{"formula": "Ru-Zn compound RuZn", "sg": "Pm-3m", "xc": "DFT (r2SCAN)", "net magnetization [μ_B/atom]": 0.58}
{"formula": "ZnP2(001) covered by RbI(100)", "xc": "r²SCAN+rVV10", "ideal work of separation (W_sep) [J/m2]": 0.432, "minimum atom–atom distance between film and substrate [Å]": 2.98, "interface dipole [eV]": -1.89}
{"formula": "Fm-3m Pd(100) on Pm-3m SrTiO3(100)", "xc": "r²SCAN+rVV10", "minimum atom–atom distance between film and substrate [Å]": 2.15, "interface dipole [eV]": 0.692}
{"formula": "F-43m ZnSe(100) on I4/mcm SrS2(112)", "xc": "r²SCAN+rVV10", "ideal work of separation (W_sep) [J/m2]": 0.838, "minimum atom–atom distance between film and substrate [Å]": 2.28, "interface dipole [eV]": 1.20}
{"formula": "P63/mmc BN(0001) on P-3m1 CaMg2N2(10-11), fit 3", "xc": "r²SCAN+rVV10", "ideal work of separation (W_sep) [J/m2]": 0.595, "minimum atom–atom distance between film and substrate [Å]": 1.60, "interface dipole [eV]": 0.519}
{"formula": "BaHfN2(001) covered by SrF2(110), fit 2", "xc": "r²SCAN+rVV10", "ideal work of separation (W_sep) [J/m2]": 0.446, "minimum atom–atom distance between film and substrate [Å]": 2.89, "interface dipole [eV]": -0.113}
{"formula": "ordered W0.25Mo0.75Si2", "sg": "P4/mmm", "xc": "DFT (r2SCAN)", "net magnetization [μ_B/atom]": 0.00}
{"formula": "Rh(001) on BeO(10−10) (wurtzite structure)", "xc": "r²SCAN+rVV10", "remark": "this method failed a lab check: a work of adhesion's change between two substrates", "separation work [J/m2]": 1.05, "work of adhesion W_ad (at most 2γ_metal) [J/m2]": 1.05, "Young–Dupré contact angle [°]": 131}
{"formula": "Zn2SnO4(100) [spinel (110)] covered by KBiS2(10-14)", "xc": "r²SCAN+rVV10", "ideal work of separation (W_sep) [J/m2]": 1.09, "minimum atom–atom distance between film and substrate [Å]": 2.18, "interface dipole [eV]": -0.189}
{"formula": "Re(0001) on MgGa2O4(001) (spinel structure)", "xc": "r²SCAN+rVV10", "interface spacing [Å]": 2.31}
{"formula": "SnO2(110)/cubic GaN(110) heterojunction", "xc": "r²SCAN+rVV10 with HSE06 band edges", "VBO (film − the substrate) [eV]": -2.27, "CBO (film − the substrate) [eV]": -2.42}
{"formula": "BaO2(001) covered by PrNbO4(110)", "xc": "r²SCAN+rVV10", "ideal work of separation (W_sep) [J/m2]": 0.736, "minimum atom–atom distance between film and substrate [Å]": 2.36, "interface dipole [eV]": -0.318}
{"formula": "bismuth rhenium oxide (Bi2Re3O12)", "sg": "P4/mmm", "xc": "DFT (r2SCAN)", "formation energy [eV/atom]": -1.65}
{"formula": "BaNiF6(10-10)/GeAsSe(001) heterojunction", "xc": "r²SCAN+rVV10 with HSE06 band edges", "VBO (film − the substrate) [eV]": -3.22, "CBO (film − the substrate) [eV]": -1.51}
{"formula": "KMgF3(100)/ScF3(110) heterojunction, fit 3", "xc": "r²SCAN+rVV10 with HSE06 band edges", "VBO (film − the substrate) [eV]": 1.61, "CBO (film − the substrate) [eV]": 2.62}
{"formula": "cubic CuI(110) covered by Ti(10-11)", "xc": "r²SCAN+rVV10", "minimum atom–atom distance between film and substrate [Å]": 2.46, "interface dipole [eV]": -0.190}
{"formula": "SrTiO3(100)/BaS(100) heterojunction", "xc": "r²SCAN+rVV10 with HSE06 band edges", "VBO (film − the substrate) [eV]": -1.46, "CBO (film − the substrate) [eV]": -1.18}
{"formula": "chromium boride (Cr5B6)", "sg": "Cmmm", "case": "(101) face, NSP calculation", "xc": "DFT (PBEsol)", "work function [eV]": 5.09}
{"formula": "GaAs/ZnS0.25Te0.75 on GaAs0.75Sb0.25(110)", "xc": "HSE06 + spin-orbit coupling", "remark": "this method failed a lab check: barrier for electrons", "CBO (second layer − the first layer) [eV]": 0.771}
{"formula": "La2O2S(0001) covered by LiF(100), fit 2", "xc": "r²SCAN+rVV10", "ideal work of separation (W_sep) [J/m2]": 0.446, "minimum atom–atom distance between film and substrate [Å]": 1.98, "interface dipole [eV]": -0.163}
{"formula": "LiF(100) covered by BeO(11-20)", "xc": "r²SCAN+rVV10", "ideal work of separation (W_sep) [J/m2]": 0.376, "minimum atom–atom distance between film and substrate [Å]": 1.66, "interface dipole [eV]": 1.00}
{"formula": "interface of AlGaN (18.75% Al) with AlGaN (75% Al), (0001) orientation, at the in-plane lattice constant of AlN", "xc": "HSE06 + spin-orbit coupling", "remark": "this method failed a lab check: barrier for holes", "VBO (first layer − the second layer) [eV]": 0.616}
{"formula": "SnO2(100) covered by Ta3B2(100), fit 2", "xc": "r²SCAN+rVV10", "remark": "this method failed a lab check: work of separation", "ideal work of separation (W_sep) [J/m2]": 3.99}
{"formula": "KMgF3(110)/AlInP2(100) [zincblende (110)] heterojunction, fit 2", "xc": "r²SCAN+rVV10 with HSE06 band edges", "VBO (film − the substrate) [eV]": -5.93, "CBO (film − the substrate) [eV]": 1.69}
{"formula": "PtCoO2(0001) deposited on cubic ZnS(111)B, fit 2", "xc": "r²SCAN+rVV10 with HSE06 band edges", "remark": "this method failed a lab check: a barrier's change between two metals on one substrate", "Schottky barrier to the conduction band [eV]": 1.32, "Schottky barrier to the valence band [eV]": 2.09}
{"formula": "Si0.9Ge0.1O2 gate dielectric on GaN", "xc": "DFT (r2SCAN)", "remark": "a learned potential made the glass", "density ρ of the insulating film [g/cm³]": 2.43, "optical permittivity of the dielectric": 2.20}
{"formula": "MgTe(10-10)/Th3N4(0001) heterojunction", "xc": "r²SCAN+rVV10 with HSE06 band edges", "VBO (film − the substrate) [eV]": -0.447, "CBO (film − the substrate) [eV]": 0.431}
{"formula": "P42/mnm GeO2(101) on C2/c ZnSiO3(100)", "xc": "r²SCAN+rVV10 with HSE06 band edges", "VBO (film − the substrate) [eV]": 0.378, "CBO (film − the substrate) [eV]": -1.42}
{"formula": "AlSb(110) contacted by Al", "xc": "r²SCAN with HSE06 band edges", "remark": "this method failed a lab check: a barrier's change between two contacts on one III–V crystal; this method failed a lab check: a barrier's change between two nitrides or other such compounds on Si or Ge", "Schottky barrier to the conduction band [eV]": 0.896, "Schottky barrier to the valence band [eV]": 0.675}
{"formula": "SrF2(110)/ScAlO3(001) heterojunction, fit 2", "xc": "r²SCAN+rVV10 with HSE06 band edges", "VBO (film − the substrate) [eV]": -3.09, "CBO (film − the substrate) [eV]": -0.555}
{"formula": "β-Al0.5Ga1.5O3/β-Al1.5Ga0.5O3 on β-Al1.5Ga0.5O3(001)", "xc": "a dielectric-dependent hybrid + spin-orbit coupling", "CBO (second layer − the first layer) [eV]": 1.05, "theoretical band gap of the first layer [eV]": 5.74, "theoretical band gap of the second layer [eV]": 7.04}
{"formula": "Ho(10-10) deposited on InVO4(011)", "xc": "r²SCAN+rVV10 with HSE06 band edges", "remark": "this method failed a lab check: a barrier's change between two metals on one substrate; 4f levels left out", "Schottky barrier to the conduction band [eV]": 0.575, "Schottky barrier to the valence band [eV]": 4.07}